* HfZr2Ga5Bi2 (space group I4/mmm, tetragonal): DFT-r2SCAN theoretical density 9.29 g/cm^3, cohesive energy (E_coh) 4.10 eV/atom, total density of states (TDOS) at E_F 0.38 per eV per atom
* Be2InF7 (space group P21, monoclinic): r2SCAN+rVV10 theoretical density 3.27 g/cm^3, energy relative to the most stable decomposition products 32 meV/atom, cohesive energy (E_coh) 4.88 eV/atom
* Ruddlesden–Popper Cs3Cd2Cl7: DFT-r2SCAN theoretical density 3.79 g/cm^3, energy relative to the most stable decomposition products -1 meV/atom, cohesive energy (E_coh) 2.97 eV/atom
* ThSnTe3 (space group Pnma, orthorhombic): r2SCAN+rVV10 theoretical density 7.14 g/cm^3, energy relative to the most stable decomposition products 17 meV/atom, cohesive energy (E_coh) 4.42 eV/atom
* CsCu2Si (space group P63/mmc, hexagonal): r2SCAN+rVV10 theoretical density 5.02 g/cm^3, cohesive energy (E_coh) 3.51 eV/atom, total density of states (TDOS) at E_F 0.432 per eV per atom
* Zn6S5 (space group I-4m2): DFT-r2SCAN theoretical density 3.99 g/cm^3, energy relative to the most stable decomposition products 95 meV/atom, cohesive energy (E_coh) 2.94 eV/atom
* Al2B3 (space group R-3m, rhombohedral): DFT-r2SCAN theoretical density 3.09 g/cm^3, cohesive energy (E_coh) 5.17 eV/atom, total density of states (TDOS) at E_F 0.163 per eV per atom
* Mg4ZnO5 (space group I4/m, tetragonal): DFT-r2SCAN theoretical density 4.30 g/cm^3, energy relative to the most stable decomposition products 17 meV/atom, cohesive energy (E_coh) 4.94 eV/atom
* Ba2AuI2 (space group P-3m1): vdW-DF-cx theoretical density 5.46 g/cm^3, total density of states (TDOS) at E_F 0.651 per eV per atom
* rock-salt LaN (space group Fm-3m, cubic): DFT-r2SCAN theoretical density 6.80 g/cm^3, cohesive energy (E_coh) 5.88 eV/atom [expt.: density = 6.73 g/cm³, cohesive energy = 1205 kJ/mol, or 6.244 eV per atom (heats of formation)]
* LAU-type SiO2 with 6 S bridges: r2SCAN-D4 theoretical density 1.91 g/cm^3
* TiNbRe2 (space group Fm-3m, cubic): DFT-r2SCAN theoretical density 13.65 g/cm^3, energy relative to the most stable decomposition products -13 meV/atom, cohesive energy (E_coh) 6.99 eV/atom, total density of states (TDOS) at E_F 0.49 per eV per atom